Calculated properties

Within DFT (PBEsol), AuPF6 (F-43m) is found to have a density of 4.930 g/cm³, a mean distance to the nearest neighbour of 1.773 Å, a lattice constant a of 7.723 Å and a shortest distance from Au to another atom of 2.747 Å.
Li5CoSeO2 (P4/mmm) was studied in DFT (PBEsol), where its density equals 2.907 g/cm³, its mean distance to the nearest neighbour equals 1.981 Å, its lattice constant a equals 3.960 Å, its lattice constant c equals 7.451 Å and its mean distance from the Li site to its 2 nearest neighbours equals 1.989 Å.
LaPtBiO (P4/nmm) was studied in r2SCAN meta-GGA, where its density equals 10.91 g/cm³, its mean distance to the nearest neighbour equals 2.583 Å, its lattice constant a equals 4.429 Å, its lattice constant c equals 8.675 Å and its mean distance from the Bi site to its 4 nearest neighbours equals 2.710 Å.
Within r2SCAN meta-GGA, MnTiH6 (R-3m) is found to have a density of 3.620 g/cm³, a mean distance to the nearest neighbour of 1.705 Å, a lattice constant a of 3.710 Å, a lattice constant c of 12.56 Å and a mean distance from the H site to its 2 nearest neighbours of 1.697 Å.
Fe5Ge (P-3m1) was studied in DFT (PBEsol), where its density equals 8.748 g/cm³, its mean distance to the nearest neighbour equals 2.410 Å, its lattice constant a equals 3.977 Å, its lattice constant c equals 4.877 Å and its mean distance from the Ge site to its 14 nearest neighbours equals 2.604 Å.
InGaAl3Sb5 (R3m) (R3m configuration, 21% heteroatomic pairs) was studied in r2SCAN meta-GGA, where its density equals 4.763 g/cm³, its mean distance to the nearest neighbour equals 2.683 Å, its lattice constant a equals 4.417 Å and its lattice constant c equals 108.2 Å.
Within DFT (PBEsol), CsRbCd2SbP (P-3m1) is found to have a density of 4.785 g/cm³, a mean distance to the nearest neighbour of 3.051 Å, a lattice constant a of 4.635 Å, a lattice constant c of 22.23 Å and a mean distance from the Cd site to its 3 nearest neighbours of 2.677 Å.
SnSe3 (P4/nmm) was studied in r2SCAN meta-GGA, where its density equals 5.617 g/cm³, its mean distance to the nearest neighbour equals 2.757 Å, its lattice constant a equals 3.857 Å, its lattice constant c equals 14.14 Å and its mean distance from the Se site to its 6 nearest neighbours equals 3.055 Å.
CTe2 (Pbcn) was studied in r2SCAN+rVV10, where its density equals 4.336 g/cm³, its mean distance to the nearest neighbour equals 1.905 Å, its lattice constant a equals 6.469 Å, its lattice constant b equals 8.312 Å, its lattice constant c equals 7.613 Å and its shortest distance from Te to another atom equals 1.905 Å.
MgCdS2 (Pmn2_1) was studied in HSE06 hybrid DFT, where its density equals 3.467 g/cm³ and its mean distance to the nearest neighbour equals 2.471 Å.
CSe2 (P4_2/mnm) was studied in r2SCAN+rVV10, where its density equals 3.092 g/cm³, its mean distance to the nearest neighbour equals 1.691 Å, its lattice constant a equals 5.810 Å, its lattice constant c equals 5.406 Å and its mean distance from the Se site to its first shell of neighbours equals 1.691 Å.
Within r2SCAN+D3(BJ), V5Te2 (I4/mmm) is found to have a density of 7.060 g/cm³, a mean distance to the nearest neighbour of 2.653 Å, a lattice constant a of 3.190 Å, a lattice constant c of 23.57 Å and a mean distance from the V site to its first shell of neighbours of 2.823 Å.
AgCo2GaTe4 (I-42m) was studied in r2SCAN meta-GGA (remark: not the ground state; doubtful), where its density equals 6.418 g/cm³, its mean distance to the nearest neighbour equals 2.512 Å, its lattice constant a equals 6.001 Å, its lattice constant c equals 11.58 Å and its mean distance from the Co site to its 4 nearest neighbours equals 2.448 Å.
Ta2Re2S7Te (P3m1) was studied in r2SCAN+D3(BJ), where its density equals 7.748 g/cm³, its mean distance to the nearest neighbour equals 2.451 Å, its lattice constant a equals 3.300 Å, its lattice constant c equals 24.68 Å and its mean distance from the Re site to its 6 nearest neighbours equals 2.475 Å.
Within DFT (PBEsol), HfPb (Cmcm) is found to have a density of 14.00 g/cm³, a mean distance to the nearest neighbour of 2.986 Å, a lattice constant a of 4.177 Å, a lattice constant b of 5.132 Å, a lattice constant c of 8.537 Å and a mean distance from the Pb site to its 9 nearest neighbours of 3.167 Å.
Within DFT (PBEsol), NdAs2O4Cl (P4/mmm) is found to have a density of 5.829 g/cm³, a mean distance to the nearest neighbour of 2.223 Å, a lattice constant a of 3.664 Å, a lattice constant c of 8.351 Å and a mean distance from the As site to its 4 nearest neighbours of 2.047 Å.
TiV3Mn4 (Fmmm) was studied in DFT (PBEsol), where its density equals 7.456 g/cm³, its mean distance to the nearest neighbour equals 2.467 Å, its lattice constant a equals 5.721 Å, its lattice constant b equals 8.109 Å and its lattice constant c equals 16.15 Å.
PdCuPSeS (Cmc21) was studied in r2SCAN meta-GGA, where its density equals 5.843 g/cm³, its mean distance to the nearest neighbour equals 2.255 Å, its lattice constant a equals 3.767 Å, its lattice constant b equals 16.11 Å, its lattice constant c equals 5.843 Å and its mean distance from the P site to its 4 nearest neighbours equals 2.339 Å.
Within r2SCAN meta-GGA, Ir4Mn (R-3m) (remark: not the ground state) is found to have a density of 19.24 g/cm³, a mean distance to the nearest neighbour of 2.668 Å, a lattice constant a of 2.740 Å, a lattice constant c of 32.80 Å and a mean distance from the Mn site to its 12 nearest neighbours of 2.691 Å.
Within r2SCAN+D3(BJ), WSnS4 (P-6m2) is found to have a density of 5.942 g/cm³, a mean distance to the nearest neighbour of 2.495 Å, a lattice constant a of 3.367 Å, a lattice constant c of 12.26 Å and a mean distance from the Sn site to its 6 nearest neighbours of 2.535 Å.
CaBeP2Te3Se3 (P1) was studied in HSE06+D3, where its density equals 4.173 g/cm³, its mean distance to the nearest neighbour equals 2.369 Å, its lattice constant a equals 6.185 Å, its lattice constant b equals 7.362 Å, its lattice constant c equals 7.388 Å and its mean distance from the Be site to its 6 nearest neighbours equals 2.642 Å.
DyCsSe2 (R-3m) was studied in DFT (PBEsol), where its density equals 6.011 g/cm³, its mean distance to the nearest neighbour equals 3.034 Å, its lattice constant a equals 4.194 Å, its lattice constant c equals 24.67 Å and its mean distance from the Cs site to its 6 nearest neighbours equals 3.536 Å.
Bi3RuTi2O9 (P-3m1) was studied in r2SCAN meta-GGA, where its density equals 8.618 g/cm³, its mean distance to the nearest neighbour equals 2.054 Å, its lattice constant a equals 5.532 Å, its lattice constant c equals 7.034 Å and its mean distance from the Ti site to its 6 nearest neighbours equals 1.977 Å.
Within DFT (PBEsol), MgIn2S3 (P-3m1) is found to have a density of 4.733 g/cm³, a mean distance to the nearest neighbour of 2.700 Å, a lattice constant a of 3.846 Å, a lattice constant c of 9.591 Å and a mean distance from the In site to its 6 nearest neighbours of 2.787 Å.